| Compound | Space group | Method | Arithmetic mean of the Voigt and Reuss shear moduli [GPa] | VRH Young's modulus [GPa] | Highest Γ-point phonon frequency of the simulation cell [cm^-1] | Formation energy referenced to the F4̄3m phases of HgTe and HgS [meV atom⁻¹] | ν_VRH | Longitudinal sound speed in the polycrystalline material [km/s] |
|---|---|---|---|---|---|---|---|---|
| Hg₄Te₃S | P4̄3m | Stillinger-Weber (force field) | 15.90 | 42.90 | 321.1 | 15.33 | 0.349 | 2.916 |